Crystal  Space group  Case  Method  Remark  Surface energy [J m⁻²]
BaPt3  R-3m  (11-20) surface, 4.5 Å film  hybrid DFT (HSE06)  doubtful: it includes the strain energy of another functional's geometry  1.33